Simulation summary

Crystal & System & Method & Remark & Reaction threshold energy from thermochemistry at 0 K [eV] \\
\hline
gas-phase DI channel e⁻ + SnCl2(C2H4) → 2e⁻ + SnCl(C2H4)⁺ + Cl & - & CCSD(T)//ωB97X-D3(BJ) & not checked against measurements & 10.51 \\
the gas-phase dissociative ionization e⁻ + CrO2Cl(NH2) → CrO2(NH2) + Cl⁺ + 2 e⁻ & - & CCSD(T)//ωB97X-D3(BJ) & not checked against measurements; some of this molecule's thresholds have a large triples correction; spin-contaminated & 16.30 \\
SiFBr2⁻ + H dissociation channel of electron attachment to an isolated SiHFBr2 molecule & - & ωB97M-V//ωB97X-D3(BJ) & not checked against measurements & 0.83 \\
the gas-phase dissociative electron attachment e⁻ + SeI2 → SeI + I⁻ & - & ωB97M-V//ωB97X-D3(BJ) & not checked against measurements & -1.53 \\
gas-phase dissociative electron attachment e⁻ + SMe → CH3⁻ + S & parent molecule: methanethiyl radical & r2SCAN-D4//ωB97X-D3(BJ) & not checked against measurements & 3.18 \\
electron-impact fragmentation of CHFI gas into the cation CFI⁺ and the atomic anion H⁻ & - & r2SCAN-D4//ωB97X-D3(BJ) & not checked against measurements & 11.88 \\
Al(NH2)2⁻ + F dissociation channel of electron attachment to an isolated AlF(NH2)2 molecule & - & B2GP-PLYP-D3(BJ)//ωB97X-D3(BJ) & not checked against measurements & 5.89 \\
gas-phase dissociative electron attachment e⁻ + Nb(NtBu)Cl2 → NbCl2 + NtBu⁻ & - & ωB97M-V//ωB97X-D3(BJ) & not checked against measurements & 4.98 \\
ionizing collision of an electron with a free InF2Cl molecule producing InF2 + Cl⁺ + 2e & - & ωB97M-V//ωB97X-D3(BJ) & not checked against measurements & 16.60 \\
dissociative electron capture by gaseous NiO(OH) to give Ni(OH) + O⁻ & - & ωB97M-V//ωB97X-D3(BJ) & not checked against measurements & 2.22 \\
gas-phase dissociative electron attachment e⁻ + Bi(vinyl)3 → Bi(vinyl)2⁻ + C2H3 & - & ωB97M-V//ωB97X-D3(BJ) & not checked against measurements & 1.16 \\
gas-phase dissociative ionization e⁻ + RhMe(CO)2 → Rh(CO)2 + CH3⁺ + 2 e⁻ & - & CCSD(T)//ωB97X-D3(BJ) & not checked against measurements & 12.16 \\
gas-phase dissociative ionization e⁻ + GeH3(SiMe3) → GeH2(SiMe3) + H⁺ + 2 e⁻ & - & CCSD(T)//ωB97X-D3(BJ) & not checked against measurements & 17.06 \\
S⁻ formation from gaseous CrS3 by electron-induced ion-pair dissociation, leaving a rearranged CrS2⁺ fragment & - & ωB97M-V//ωB97X-D3(BJ) & not checked against measurements; unsure, as CCSD(T) disagrees; spin-contaminated & 7.08 \\
ionizing electron collision that splits a free ScI molecule to give I + Sc⁺ + 2e & - & r2SCAN-D4//ωB97X-D3(BJ) & not checked against measurements; includes a large, rough spin-orbit shift; a ground state's spin is unsure; an electronic state is unsure & 9.68 \\
gas-phase dissociative ionization e⁻ + IrCp(CO)(py) → Ir(CO)(py)⁺ + Cp + 2 e⁻ & py: pyridine & r2SCAN-D4//ωB97X-D3(BJ) & not checked against measurements & 10.22 \\
the gas-phase ion-pair formation e⁻ + ZnH(NEtMe) → Zn(NEtMe)⁺ + H⁻ + e⁻ & - & B2GP-PLYP-D3(BJ)//ωB97X-D3(BJ) & not checked against measurements & 10.07 \\
gas-phase dissociative ionization e⁻ + AlF3(PMe3) → AlF2(PMe3) + F⁺ + 2 e⁻ & - & B2GP-PLYP-D3(BJ)//ωB97X-D3(BJ) & not checked against measurements & 24.45 \\
the gas-phase dissociative electron attachment e⁻ + RuOCl2 → RuCl2⁻ + O & - & PBE0-D3(BJ)//ωB97X-D3(BJ) & not checked against measurements; a ground state's spin is unsure & 1.57 \\
the gas-phase dissociative electron attachment e⁻ + BaF → Ba + F⁻ & - & B2GP-PLYP-D3(BJ)//ωB97X-D3(BJ) & not checked against measurements & 2.54 \\
gas-phase dissociative ionization e⁻ + MoMeF2 → MoMeF + F⁺ + 2 e⁻ & - & ωB97M-V//ωB97X-D3(BJ) & not checked against measurements & 22.89 \\
the gas-phase dissociative electron attachment e⁻ + W(OH)3 → W(OH)2⁻ + OH & - & CCSD(T)//ωB97X-D3(BJ) & not checked against measurements; a ground state's spin is unsure & 3.68 \\
the gas-phase dissociative ionization e⁻ + Si(SiH3)Cl2 → SiCl2 + SiH3⁺ + 2 e⁻ & - & ωB97M-V//ωB97X-D3(BJ) & not checked against measurements & 9.38 \\
gas-phase DI channel e⁻ + LaOBr → 2e⁻ + LaO⁺ + Br & - & PBE0-D3(BJ)//ωB97X-D3(BJ) & not checked against measurements & 9.58 \\
the gas-phase dissociative electron attachment e⁻ + PhNHMe → Ph + NHMe⁻ & parent molecule: N-methylaniline & B2GP-PLYP-D3(BJ)//ωB97X-D3(BJ) & not checked against measurements & 3.91 \\
gas-phase dissociative ionization e⁻ + YCl2(SMe) → YCl(SMe)⁺ + Cl + 2 e⁻ & - & r2SCAN-D4//ωB97X-D3(BJ) & not checked against measurements & 11.41 \\
the gas-phase ion-pair formation e⁻ + Zr(NCO)(OMe)3 → Zr(NCO)(OMe)2⁺ + OCH3⁻ + e⁻ & - & ωB97M-V//ωB97X-D3(BJ) & not checked against measurements & 9.79 \\
gas-phase ion-pair formation e⁻ + SiMe3(OH) → SiMe3⁺ + OH⁻ + e⁻ & - & ωB97M-V//ωB97X-D3(BJ) & not checked against measurements & 9.99 \\
gas-phase dissociative electron attachment e⁻ + n-C5H12 → CH3CH2CHCH2CH3 + H⁻ & parent molecule: pentane & PBE0-D3(BJ)//ωB97X-D3(BJ) & not checked against measurements & 3.40 \\
gas-phase dissociative ionization e⁻ + SiCl3(StBu) → SiCl3 + StBu⁺ (rearranged) + 2 e⁻ & - & B2GP-PLYP-D3(BJ)//ωB97X-D3(BJ) & not checked against measurements & 10.07 \\
gas-phase ion-pair formation e⁻ + MoCpH(CO)2 → MoH(CO)2⁺ + Cp⁻ + e⁻ & - & PBE0-D3(BJ)//ωB97X-D3(BJ) & not checked against measurements; a ground state's spin is unsure & 10.02 \\
gas-phase dissociative ionization e⁻ + CoMe(CO)4 → CoMe(CO)3 + CO⁺ + 2 e⁻ & - & B2GP-PLYP-D3(BJ)//ωB97X-D3(BJ) & not checked against measurements; a ground state's spin is unsure & 15.78 \\